Computed values

Task: estimate the PET-OMAD-S (machine-learned potential) result for monoclinic Ta$_2$PSbS$_2$ (space group Cm) (remark: without LO-TO splitting).
Answer: ω$_{max}$(Γ) 404 cm⁻¹

Task: estimate the DFT (PBE) result for monoclinic LaGd$_3$O$_6$ (space group Pm) (remark: without LO-TO splitting).
Answer: ω$_{max}$(Γ) 536 cm⁻¹

Q: What does MACE-MPA-0 (machine-learned potential) give for Ti3Co3Ge2Si (space group P-6) (remark: without LO-TO splitting)?
A: The ω$_{max}$(Γ) is 409 cm⁻¹.

Q: What does DFT (PBE) give for rhombohedral InAlO$_3$ (space group R32) (remark: without LO-TO splitting)?
A: The ω$_{max}$(Γ) is 649 cm⁻¹.

Q: What does DFT (PBEsol) give for delafossite ScCuO2 (space group R-3m) (remark: without LO-TO splitting)?
A: The ω$_{max}$(Γ) is 693 cm⁻¹.

Task: estimate the PET-OMat-S (machine-learned potential) result for rhombohedral In$_3$GaYN$_5$ (space group R3m) (remark: without LO-TO splitting).
Answer: ω$_{max}$(Γ) 633 cm⁻¹

Q: What does PET-MAD-S 1.6 (machine-learned potential) give for In4B3P7 (space group R3m) (remark: without LO-TO splitting)?
A: The ω$_{max}$(Γ) is 755 cm⁻¹.

Task: estimate the DFT (PBEsol) result for TiW (space group Cmmm) (+1% biaxial strain in the (001) plane) (remark: without LO-TO splitting).
Answer: ω$_{max}$(Γ) 234 cm⁻¹

Task: estimate the GFN1-xTB (tight binding) result for trigonal Ga$_2$AlAs$_3$ (space group P3m1) (remark: without LO-TO splitting).
Answer: ω$_{max}$(Γ) 328 cm⁻¹

Q: What does EAM (force field) give for orthorhombic Fe$_4$Co$_5$Pd (space group Cmmm) (remark: without LO-TO splitting)?
A: The ω$_{max}$(Γ) is 318 cm⁻¹.

Q: What does PET-MAD-S 1.6 (machine-learned potential) give for orthorhombic Sc$_2$InGa$_2$N$_5$ (space group Immm) (remark: without LO-TO splitting)?
A: The ω$_{max}$(Γ) is 690 cm⁻¹.

Q: What does MACE-MPA-0 (machine-learned potential) give for tetragonal PdCo$_4$ (space group I4/mmm) (remark: without LO-TO splitting)?
A: The ω$_{max}$(Γ) is 217 cm⁻¹.

Task: estimate the DFT (PBEsol) result for rock-salt SnS (space group Fm-3m) (remark: doubtful; without LO-TO splitting).
Answer: ω$_{max}$(Γ) 40 cm⁻¹

Q: What does PET-OMAD-S (machine-learned potential) give for tetragonal ordered PbSe$_{0.5}$Te$_{0.5}$ (space group P4/mmm) (-0.75% uniaxial deformation along [110]) (remark: without LO-TO splitting)?
A: The ω$_{max}$(Γ) is 84 cm⁻¹.

Task: estimate the PET-MAD-S 1.6 (machine-learned potential) result for rhombohedral Au$_4$Cd (space group R$\bar{3}$m) (remark: without LO-TO splitting).
Answer: ω$_{max}$(Γ) 143 cm⁻¹

Task: estimate the MACE-MPA-0 (machine-learned potential) result for rhombohedral ordered In$_{0.75}$Ga$_{0.25}$As (space group R3m) ((0001) in-plane biaxial strain of +1.6%) (remark: without LO-TO splitting).
Answer: ω$_{max}$(Γ) 228 cm⁻¹